formula & space group & system & method & ΔE$_f$ [eV/atom] \\
\hline
NbRuWTe6 & P21 & - & r2SCAN+rVV10 & -0.31 \\
RuB$_3$ & P2$_1$/m, #11 & - & r2SCAN & -0.14 \\
Mg$_6$Ga$_2$O$_9$ & R$\bar{3}$m, #166 & non-spin-polarized & r2SCAN & -2.68 \\
ZrTa2O7 & C2/c & - & r2SCAN & -3.27 \\